Simulation summary

Q: What does r2SCAN give for monoclinic Ca₂SiO₄ (space group #11)?
A: The shortest interatomic distance involving Ca is 2.285 angstrom.